* low-density a-InGaZnO4 model with ρ = 5.53 g·cm⁻³, 24 Zn atoms, defect-free, quenched sample 2: LAK on r2SCAN geometries (remark: such values missed their lab check; a learned potential made the glass) mean abs(C_Q) of Zn-67 over all sites 25.4 MHz, mean absolute ⁶⁷Zn quadrupolar coupling constant C_Q over the 15 sites coordinated by 4 O atoms 23.7 MHz, mean absolute ⁶⁷Zn quadrupolar coupling constant C_Q over the 7 sites coordinated by 5 O atoms 22.5 MHz